crystal; space group; functional; computed band gap by G0W0, before the exciton [eV]
niobium pentoxide; No. 5; G0W0 from r²SCAN, before the exciton; 3.18